Computed values

crystal & space group & functional & result \\
\hline
LuRbSe$_4$ & P4/nbm & r²SCAN+rVV10 & electron mass (in the ab plane) 0.35 m_e; electron mass (along c) 3.5 m_e \\
As$_2$Cs$_4$O$_7$ & C2 & r2SCAN & electron mass (along [101]) 0.45 m_e; electron mass (at 20° from [10−1]) 0.50 m_e; electron mass (along b) 0.54 m_e \\
LiRuTeO6 & P42nm & r2SCAN & electron mass (in the ab plane) 1.3 m_e; electron mass (along c) 3.0 m_e \\
As$_3$NaO$_{12}$Ti$_2$ & R$\bar{3}$c & r2SCAN & electron mass (in the ab plane) 5.7 m_e; electron mass (along c) 3.5 m_e \\